compound	case	functional	remark	result
freestanding (001)-oriented monoclinic HfO2 (P21/c) thin film with a thickness of 7 cation layers	bare surfaces	one-shot HSE06 on r2SCAN+rVV10 orbitals and geometries	not checked against measurements; the k-mesh can miss a band edge	ionization energy averaged over both surfaces 8.16 eV; χ (mean of both faces) 2.77 eV; computed bandgap (counting any surface states) 5.4 eV
freestanding (001)-oriented Hf0.5Zr0.5O2 thin film 12 cation layers thick, cut from the ferroelectric orthorhombic Pca2_1 phase	spontaneous polarization along c, Hf and Zr on alternating atomic planes, 1 × 2 lateral cell, positive face gains and negative face loses 1 O²⁻ per 53 Å²	r2SCAN+rVV10	not checked against measurements; the k-mesh can miss a band edge	ionisation energy of the positively polarised face 7.44 eV; E_vac − E_VBM at the negative polar surface 7.62 eV; χ (P⁺ surface) 3.58 eV; EA (negative polar face) 3.76 eV; computed bandgap (counting any surface states) 3.9 eV
substrate-free ZrO2 film 5 cation layers thick, cut parallel to the (110) plane of the cubic Fm-3m crystal	pristine surface, fixed symmetry	one-shot HSE06 on r2SCAN+rVV10 orbitals and geometries	not checked against measurements; keeps its phase only while its symmetry is held; the k-mesh can miss a band edge	ionization energy averaged over both surfaces 5.71 eV; χ (mean of both faces) 1.31 eV; computed bandgap (counting any surface states) 4.4 eV
a free-standing (110) film of 10 cation layers cut from rock salt (Fm-3m) MgO	at -2% biaxial strain, bare	one-shot HSE06 on r2SCAN+rVV10 orbitals and geometries	this method missed its lab check; the k-mesh can miss a band edge	ionization energy from the bulk VBM averaged over both surfaces 6.44 eV
a free-standing (100) film of 10 cation layers cut from α-PbO2-type (Pbcn) TiO2	indexed on a 4.5 × 5.5 × 4.9 Å cell, bare	r2SCAN+rVV10	not checked against measurements; the k-mesh can miss a band edge	ionization energy averaged over both surfaces 8.15 eV; χ (mean of both faces) 5.10 eV; computed bandgap (counting any surface states) 3.0 eV
a free-standing (101) film of 6 cation layers cut from rutile (P42/mnm) SnO2	with 1 HCl taken up on each face per 27 Å² cell	one-shot HSE06 on r2SCAN+rVV10 orbitals and geometries	this method missed its lab check; sensitive to the arrangement of H; the k-mesh can miss a band edge	ionization energy from the bulk VBM averaged over both surfaces 9.14 eV
free-standing (0001)-cut membrane of corundum-structured Al2O3 (R-3c) comprising 8 cationic layers	Miller indices based on a 4.8 × 4.8 × 13.0 Å unit cell, replacement of 3 O with 2 N, 1 such per 20 Å² cell on each surface	r2SCAN+rVV10	not checked against measurements; it may have no barrier to the lower form; only metastable; the k-mesh can miss a band edge	ionisation energy I measured to the upper of the slab's two vacuum levels 6.83 eV; surface ionization potential on the side where the vacuum level lies lower 5.61 eV; higher-vacuum-level-side electron affinity 4.09 eV; electron affinity χ at the face with the lower vacuum level 2.88 eV; computed bandgap (counting any surface states) 2.7 eV
unsupported 3-cation-layer slab model of the (110) surface of cubic fluorite CeO2 (Fm-3m)	bare surfaces	r2SCAN+rVV10	not checked against measurements; the k-mesh can miss a band edge	ionization energy averaged over both surfaces 4.77 eV; χ (mean of both faces) 3.18 eV; computed bandgap (counting any surface states) 1.6 eV
unsupported (0001) nanosheet of 3 cation layers taken from the wurtzite polymorph of ZnO (P6_3mc)	2×2 cell, with 1 × (O²⁻ added on the positive face and O²⁻ taken off on the negative face) per 36 Å² cell	one-shot HSE06 on r2SCAN+rVV10 orbitals and geometries	this method missed its lab check; the k-mesh can miss a band edge	ionisation energy I from bulk E_v at the surface with positive bound charge 7.74 eV; ionisation energy from the bulk band edge (polarisation's negative face) 7.89 eV